DFT results

crystal & space group & functional & hole mass (harmonic mean over directions) [m_e] \\
\hline
Ga$_{4}$BSb$_{5}$ & No. 44 & LAK & 0.089 \\